Computed values

When BaSr3Zr4O12 [Pm] is calculated with r²SCAN, the elastic tensor component C46 is 0.2 GPa. When Cu₃AlS₄ [I4̄2m] is calculated with r²SCAN, the elastic tensor component C11 is 102 GPa, the elastic tensor component C12 is 84.2 GPa, the elastic tensor component C13 is 77.6 GPa, the elastic tensor component C33 is 116 GPa, the elastic tensor component C44 is 37.7 GPa and the elastic tensor component C66 is 38.4 GPa. When Pb2HgCrO6 [P-1] is calculated with r2SCAN+rVV10, the elastic tensor component C44 is 2.9 GPa, the elastic tensor component C55 is 19.7 GPa, the elastic tensor component C66 is 12.9 GPa, the elastic tensor component C14 is -1.2 GPa, the elastic tensor component C15 is 3.7 GPa and the elastic tensor component C16 is -13.7 GPa. When C₈H₁₀ [P2₁/c] is calculated with r2SCAN+rVV10, the elastic tensor component C46 is -0.3 GPa. We ran r2SCAN+U on Cu₂FeF₆ [P2₁/c] and found that its elastic tensor component C46 is 1.5 GPa. When Na₂CeSb₂Se₆ [C2/m] is calculated with r2SCAN+rVV10, the elastic tensor component C44 is 17.1 GPa, the elastic tensor component C55 is 16.2 GPa, the elastic tensor component C66 is 23.1 GPa, the elastic tensor component C15 is -5.2 GPa, the elastic tensor component C25 is 7.4 GPa and the elastic tensor component C35 is 1.6 GPa. When Ga₂SeS₂ [Imm2] is calculated with r²SCAN, the elastic tensor component C44 is 31.1 GPa, the elastic tensor component C55 is 28.1 GPa and the elastic tensor component C66 is 11.0 GPa. We ran r²SCAN on RhPdZnAl [P4mm] and found that its elastic tensor component C11 is 247 GPa, its elastic tensor component C12 is 164 GPa, its elastic tensor component C13 is 150 GPa, its elastic tensor component C33 is 243 GPa, its elastic tensor component C44 is 100 GPa and its elastic tensor component C66 is 105 GPa. When Ti₆ZnSn [Pm3̄] is calculated with r²SCAN, the elastic tensor component C11 is 202 GPa, the elastic tensor component C12 is 67.8 GPa and the elastic tensor component C44 is 58.5 GPa. When Ni₂VTe₃ [P2₁/m] is calculated with r2SCAN+rVV10, the elastic tensor component C11 is 40.4 GPa, the elastic tensor component C12 is 21.6 GPa, the elastic tensor component C13 is 23.6 GPa, the elastic tensor component C22 is 82.8 GPa, the elastic tensor component C23 is 21.9 GPa and the elastic tensor component C33 is 87.0 GPa. When MgMn4Si8O22 [P1] is calculated with r2SCAN+U, the elastic tensor component C24 is -1.0 GPa, the elastic tensor component C25 is 1.1 GPa, the elastic tensor component C26 is 9.6 GPa, the elastic tensor component C34 is -16.4 GPa, the elastic tensor component C35 is 2.6 GPa and the elastic tensor component C36 is 4.7 GPa. We ran r2SCAN+rVV10 on Ba3Ca3As4P2 [P-62m] and found that its elastic tensor component C11 is 70.7 GPa, its elastic tensor component C12 is 30.7 GPa, its elastic tensor component C13 is 29.9 GPa, its elastic tensor component C33 is 79.8 GPa and its elastic tensor component C44 is 20.6 GPa.